Calculated properties

An O atom (bonded to 1 In and 2 Ga; 3.21 Å from the defect) at an O vacancy (charge +2; the missing O was bonded to 2 In and 1 Ga; nearest metals In at 2.3 Å, Ga at 2.9 Å, In at 3.0 Å, Ga at 3.7 Å and Ga at 3.8 Å) in amorphous-phase InGaZnO4 was studied in r²SCAN (remark: not checked against measurements; a learned potential made the glass; without the cell's charged background, about 0.2 eV higher per unit of positive charge; with the core hole its sign may differ), where its O 1s binding energy shift in the initial-state approximation, relative to the O mean in the pristine film equals -0.01 eV and its O 1s binding energy shift without final-state effects, relative to the same atom in the absence of the defect equals -0.01 eV.